{"compound": "Pt7Ta", "space_group": "Fm-3m, cubic", "system": "on the lattice of TaIr7", "method": "r2SCAN", "calculated band gap [eV]": 0.00}
{"compound": "Cd6S2SeTe3", "space_group": "P3m1", "method": "evGW0@r²SCAN", "calculated band gap [eV]": 1.08}
{"compound": "ordered PuAs0.75P0.25", "space_group": "Pm-3m, cubic", "method": "TM", "calculated band gap [eV]": 0.00}
{"compound": "GaIn4AsBi4", "space_group": "R3m, rhombohedral", "system": "on the lattice of GaIn4AsSb4", "method": "r2SCAN", "calculated band gap [eV]": 0.00}
{"compound": "Hf4ZrS10", "space_group": "C2/m", "system": "+3% shear strain between [010] and [001]", "method": "evGW0@r²SCAN", "calculated band gap [eV]": 1.99}
{"compound": "Tl2BeGeTe4", "space_group": "I-42m, tetragonal", "system": "I-42m order with 33% unlike pairs", "method": "LAK", "calculated band gap [eV]": 0.00}
{"compound": "Sn3Gd", "space_group": "P4/mmm, tetragonal", "system": "-1.5% uniaxial strain along [110], other dimensions held", "method": "HSE06", "calculated band gap [eV]": 0.00}
{"compound": "CsBrF2", "space_group": "R-3m", "method": "WC", "calculated band gap [eV]": 3.19}